Calculated properties

The (10-12) surface of ZnFeIrO6 (P-31c) (ending in O over 2 O, O and FeIr) was studied in r²SCAN, where its surface energy equals 0.96 J/m².
Within r²SCAN, the (100) surface of Sr2SnGe (P21/m) (ending in Ge over Sr) is found to have a surface energy of 0.77 J/m².
Within r²SCAN+U, the (01-12) surface of Cs2KVF6 (R-3m) (ending in half a plane of Cs over F) is found to have a surface energy of 0.41 J/m².
Within r²SCAN+rVV10, hexagonal BaAgSb (101̄1) (P6₃/mmc) (terminated by half a layer of Ba over Ag) is found to have a surface energy of 0.81 J/m².
Within r²SCAN, scheelite-type SrMoO₄ (001) (I4₁/a) (terminated by 2 O over SrMo) is found to have a surface energy of 0.52 J/m².
Within r²SCAN+rVV10, orthorhombic SrLaCuSe₃ (010) (Cmcm) (terminated by half a layer of Sr over 2 Se) is found to have a surface energy of 0.67 J/m².
monoclinic KMnHP₃O₁₀ (110) (C2/c) (terminated by half a layer of MnH over K) was studied in r²SCAN+U, where its surface energy equals 0.50 J/m².
Within r²SCAN, monoclinic Zn₃(AsO₄)₂ (001) (P2₁/c) (terminated by half a layer of Zn over O) is found to have a surface energy of 0.64 J/m².
Within r²SCAN+rVV10, the (110) surface of AsTe (Fm-3m) (ending in AsTe over AsTe) is found to have a surface energy of 0.45 J/m².
monoclinic LaSn₃S₆ (001) (P2₁/m) (terminated by Sn over S) was studied in r²SCAN+rVV10, where its surface energy equals 0.31 J/m².
monoclinic MgZn₂Te₃ (010) (Cc) (terminated by MgZnTe₂ over ZnTe) was studied in r²SCAN+rVV10, where its surface energy equals 0.46 J/m².
Within r²SCAN+rVV10, the (11-20) surface of BaTaSe3 (P63/mmc) (ending in Se over BaTaSe) is found to have a surface energy of 0.43 J/m².
Within r²SCAN+rVV10, triclinic Tb₆IrBr₁₀ (201) (P1̄) (terminated by TbBr₃ (out of Tb₆IrBr₁₀) over Tb₅IrBr₇ (out of Tb₆IrBr₁₀) and Tb₆IrBr₁₀) is found to have a surface energy of 0.40 J/m².
Within r²SCAN, the (20-1) surface of IrTe2 (C2/m) (ending in Te over Te and Ir) is found to have a surface energy of 0.53 J/m².
Within r²SCAN, the (110) surface of MnIr8 (I4/mmm) (ending in 3 Ir over MnIr2) is found to have a surface energy of 3.09 J/m².
Within r²SCAN, olivine-type Mg₂GeS₄ (121) (terminated by S over 2 S) is found to have a surface energy of 0.53 J/m².
The (11-1) surface of AgNi(CO3)2 (C2/c) (ending in 2 O over C) was studied in r²SCAN+U, where its surface energy equals 0.38 J/m².
Within r²SCAN+rVV10, orthorhombic Sr₂ZnAsP (100) (Cmc2₁) (terminated by Sr₂ZnAsP over Sr₂ZnAsP) is found to have a surface energy of 1.08 J/m².
hexagonal Y₁₀IrAl₃ (101̄1) (P6₃/mmc) (terminated by half a layer of Y over Y and 2 Al) was studied in r²SCAN, where its surface energy equals 1.21 J/m².
The (101) surface of SrPd2Bi2 (P4/nmm) (ending in Sr over PdBi) was studied in r²SCAN+rVV10, where its surface energy equals 0.90 J/m².
Within r²SCAN, tetragonal NdRu₂P₂ (001) (I4/mmm) (terminated by half a layer of Nd over P) is found to have a surface energy of 1.09 J/m².
Within r²SCAN, tetragonal SmAgAs₂ (001) (P4/nmm) (terminated by half a layer of As over Sm) is found to have a surface energy of 1.08 J/m².
Within r²SCAN, tetragonal ErZrSb (001) (I4/mmm) (terminated by Er over Sb) is found to have a surface energy of 0.90 J/m².
orthorhombic CaMnO₃ (001) (Pnma) (terminated by 2 O over O) was studied in r²SCAN+U, where its surface energy equals 1.41 J/m².
trigonal BaCu₂SnS₄ (0001) (P3₁21) (terminated by half a layer of Ba over S) was studied in r²SCAN, where its surface energy equals 0.52 J/m².
tetragonal Sc₁₁Si₁₀ (110) (I4/mmm) (terminated by half a layer of Si over 2 Si and ScSi₂) was studied in r²SCAN, where its surface energy equals 1.52 J/m².
rhombohedral Ba₃YScS₆ (112̄0) (R3̄c) (terminated by 2 Ba over 2 S) was studied in r²SCAN+rVV10, where its surface energy equals 0.67 J/m².
Within r²SCAN, the (100) surface of ScGeO (P4/nmm) (ending in half a plane of ScGeO over ScGeO) is found to have a surface energy of 1.06 J/m².
Within r²SCAN, trigonal CaIr₂O₆ (101̄1) (P3̄1m) (terminated by O over O and Ir) is found to have a surface energy of 1.06 J/m².
rhombohedral Hf₂GaN (101̄1) (R3̄m) (terminated by half a layer of N over Hf) was studied in r²SCAN, where its surface energy equals 1.83 J/m².
tetragonal La₁₀S₁₉ (101) (P4₂/n) (terminated by half a layer of S over LaS) was studied in r²SCAN, where its surface energy equals 0.79 J/m².
When TiO2 (rutile, P42/mnm) is measured, the mean surface energy is 2.2 J/m² (anhydrous surface). The (101) surface of ramsdellite TiO2 (Pnma) (ending in O over TiO) was studied in r²SCAN, where its surface energy equals 0.67 J/m².